Calculated properties

formula	symmetry	system	method	remark	result	experiment
SnHf3O8	Immm	-	TM	-	mean atomic volume 12.5 Å3/atom	-
AuPSeS	P1	-	MS-B86bl	doubtful: it includes the strain energy of another functional's geometry	formation energy referenced to the Pm phases of AuPS2 and AuPSe2 -0.626 meV atom⁻¹	-
TiNa2F6	P-62m	-	HSE06+BSE	-	exciton binding energy (lowest direct state) 2.425 eV; lowest dipole-allowed exciton energy 3.755 eV; n_BSE(589 nm) 1.784	TiNa2F6 (P321): refractive index 1.412 (at 589 nm, least principal value)
Ti2Ba3O7	Fmm2	under an applied pressure of 2.5 GPa	TASK	-	calculated electronic band gap 2.94 eV	-